Simulation summary

With PBEsol on r²SCAN geometries, we obtain for one impact of a neutral 25 eV Xe atom on rearranged form of amorphous SiO2 with F (incident along the normal, on a line that passes 0.56 Å from F 1.4 Å below the top and 0.92 Å from Si 2.3 Å below the top, slab at 0 K) (remark: not checked against measurements; the slab is thin for this impact; one trajectory, not a mean; a learned potential made the glass) a reaction energy for initial slab + free projectile → relaxed slab + outgoing species at rest of 3.56 eV.
Calculations on one impact of a neutral 25 eV Ar atom on monolayer of WSe2 (incident along the normal, aimed at a point 0.1 Å from the highest atom, which is Se, on a line that passes 0.10 Å from Se at the top and 1.81 Å from W 1.7 Å below the top, slab at 0 K) with PBEsol on r²SCAN geometries (remark: not checked against measurements; one trajectory, not a mean) yield a reaction energy for initial slab + free projectile → relaxed slab + outgoing species at rest of 5.95 eV.
Calculations on one impact of a neutral 50 eV Ar atom on clean Cu(111) (target at 0 K, bombarded at 30° to the normal, line of incidence 0.44 and 1.77 Å from two Cu atoms in the top surface plane) with PBEsol on r²SCAN geometries (remark: not checked against measurements; one trajectory, not a mean) yield a reaction energy for initial slab + free projectile → relaxed slab + outgoing species at rest of 1.93 eV.
With RPBE on r²SCAN geometries, we obtain for one impact of a neutral 5 eV F atom on Si(100)-(2×1) surface with all dimers doubly occupied by Cl (one per dimer atom) (normal-incidence trajectory, lateral offset 1.91 Å from Si (1.2 Å below top) and 0.14 Å from Si (2.5 Å below top), T = 0 K) (remark: not checked against measurements; one trajectory, not a mean) a long-term energy change, relaxed F-bearing slab and sputtered species at rest, relative to the intact slab plus the free F projectile of -1.87 eV.
With r²SCAN+rVV10 on r²SCAN geometries, we obtain for one impact of a neutral 50 eV Xe atom on fluorinated monoclinic HfO2(-111) surface with 18.3 F atoms per nm² (0° incidence (along the normal), aimed 0.1 Å from the top Hf atom, passing an F 1.8 Å above the top at 0.54 Å and an Hf at the top at 0.10 Å, slab temperature 0 K) (remark: not checked against measurements; a longer run might end differently; one trajectory, not a mean; too near zero to tell its sign) a reaction energy for initial slab + free projectile → relaxed slab + outgoing species at rest of 1.59 eV.
Calculations on one impact of a neutral 75 eV Ar atom on clean Ru(0001) (0° incidence, aimed 0.1 Å from the midpoint of the widest opening between the uppermost atoms, line of flight 1.46 Å from a top-layer Ru atom and 1.58 Å from a second top-layer Ru atom, T_slab = 0 K) with RPBE on r²SCAN geometries (remark: not checked against measurements; a longer run might end differently; not converged with the k-mesh; one trajectory, not a mean) yield a reaction energy for initial slab + free projectile → relaxed slab + outgoing species at rest of 3.36 eV.
With RPBE on r²SCAN geometries, we obtain for one impact of a neutral 25 eV He atom on amorphous Si3N4 bearing fluorine and NH in a rearranged geometry (vertical incidence, aimed 0.1 Å from the highest Si, line passing 0.69 Å from an F at z = +0.6 Å and 0.10 Å from an Si at z = −0.8 Å (z up from the top), slab 0 K) (remark: not checked against measurements; one trajectory, not a mean; a learned potential made the glass) a reaction energy for initial slab + free projectile → relaxed slab + outgoing species at rest of 2.50 eV.
With RPBE on r²SCAN geometries, we obtain for one impact of a neutral 50 eV Ar atom on pristine amorphous Al2O3 surface (normal incidence, impact line 0.83 Å from an O atom 1.5 Å below the top and 1.21 Å from an Al atom 1.9 Å below the top, slab at 0 K) (remark: not checked against measurements; one trajectory, not a mean; a learned potential made the glass) a long-term energy change, relaxed Ar-bearing slab and sputtered species at rest, relative to the intact slab plus the free Ar projectile of 4.75 eV.
Calculations on one impact of a neutral 15 eV Ar atom on GaN(0001) with 0.75 ML Cl (three per four top-layer Ga atoms) (perpendicular incidence, path 1.42 Å from Cl lying 1.8 Å above the top and 0.16 Å from Ga lying 0.1 Å below the top, slab temperature 0 K) with PBEsol on r²SCAN geometries (remark: not checked against measurements; one trajectory, not a mean; too near zero to tell its sign) yield a reaction energy for initial slab + free projectile → relaxed slab + outgoing species at rest of 0.01 eV.